BaPt (Cmcm) / DFT (PBE) / net magnetization 0.0 μB per atom
RbPbBiF6 (Cmcm), element: F, temperature: 800, vacancies: 0 / PET-MAD corrected by r²SCAN, by classical dynamics / log10 tracer self-diffusion coefficient of fluorine at 800 K with no defects introduced (DFT-corrected force-field MD, value or upper bound) -4.84 cm²/s / log₁₀ σ_F (ionic, 800 K, perfect crystal, value or upper limit) 0.24 log₁₀ of S/cm / F diffusion activation energy Ea (pristine crystal, MD with a DFT-corrected MLIP) 0.23 eV
CsScW2O8 (P-3m1) / DD-r²SCANH with spin-orbit coupling / offset of the lowest direct gap above the band gap computed with DD-r²SCANH 0.05 eV
zinc-blende InAs (F-43m) / r²SCAN+rVV10 / theoretical band-gap energy 0.1 eV; vs experiment: band gap 0.36 eV (zinc blende)